LAK on r2SCAN geometries run on low-density amorphous structure of InGaZnO4 at 4.75 grams per cubic centimetre, In atom (neighbours O at 2.08, 2.20, 2.25 and 2.30 Å; nearest metal Ga at 2.91 Å; 2.83 Å from the defect) with the most spin in its sphere at an O vacancy holding one H (charge 0; as H on metal; the missing O was bonded to 1 In, 1 Ga and 1 Zn; nearest metals Zn at 1.7 Å, Ga at 1.9 Å, In at 2.8 Å, Ga at 3.2 Å and Zn at 3.7 Å) (remark: a learned potential made the glass; it may ionize in a larger cell; this form is never the stable one in HSE06) finished: site-projected s spin magnetisation (PAW sphere) = 0.141 electrons, p spin population ρ_p inside the atom's PAW sphere = 0.061 electrons, local d spin magnetization in the PAW sphere = 0.005 electrons